According to DFT-r2SCAN, Zr₆WIr₅ (Immm, orthorhombic) has a real part of the relative permittivity at 633 nm of -1.3 and an imaginary dielectric function ε2(633 nm) of 23.